First-principles data

Within ωB97M(2)//PBE0-D3(BJ), the gas-phase reaction HfBr(NMe2)3 → HfBr(NMe2)2 + NMe2 (remark: not checked against measurements) is found to have a bond-breaking enthalpy at 298 K of 412.9 kJ/mol.
Within PBE0-D3(BJ), the gas-phase reaction BMe(NMe2)2 → B(NMe2)2 + Me (remark: not checked against measurements) is found to have a bond-breaking enthalpy at 298 K of 406.0 kJ/mol and an entropy change of the reaction at 298 K and 1 bar of 165 J/(mol K).